Computed values

optB88-vdW predicts that Ti6Nb2PdPt3 (I4mm) has an average DOS within approximately ±0.4 eV of the Fermi level of 1.202 states/eV per atom.
LDA predicts that monoclinic Al5N2PSb2 (Cm, monoclinic) has an average DOS within approximately ±0.4 eV of the Fermi level of 0.186 states/eV per atom.
PBEsol gives hexagonal AlB8Mg2Ta (P6/mmm, hexagonal) an average DOS within approximately ±0.4 eV of the Fermi level of 0.150 states/eV per atom, a polycrystalline shear modulus in the Voigt-Reuss-Hill approximation of 151.8 GPa, a VRH-averaged elastic modulus E of 360.1 GPa, an elastic constant C11 of 580.5 GPa, an elastic constant C12 of 65.13 GPa and an elastic constant C13 of 23.76 GPa.
HSEsol gives monoclinic Se8Sn3Ti (P2/m, monoclinic) (+2.4% uniaxial strain along [100]) an average DOS within approximately ±0.4 eV of the Fermi level of 0.162 states/eV per atom.
AM05 predicts that cubic CTaZr3 (Pm-3m, cubic) has an average DOS within approximately ±0.4 eV of the Fermi level of 0.944 states/eV per atom.
LDA gives trigonal C6NbSi5 (P3m1, trigonal) an average DOS within approximately ±0.4 eV of the Fermi level of 0.206 states/eV per atom.
PBEsol predicts that rhombohedral Ag3Bi6Ni2Pt (R-3, rhombohedral) (+1% biaxial strain in the (0001) plane) has an average DOS within approximately ±0.4 eV of the Fermi level of 0.418 states/eV per atom, a strain energy per atom of 1.846 meV atom⁻¹ and a direction-averaged in-plane stress σip (positive for tension) of 1.278 GPa.
OFR2 gives monoclinic Au2Ga2LaSc (C2/m, monoclinic) an average DOS within approximately ±0.4 eV of the Fermi level of 0.525 states/eV per atom.